r²SCAN run on tetragonal CuAgCoBr4 in I-4, #82, uniaxial strain ε = -1.5% along [110] finished: volume per atom = 27.6 Å3/atom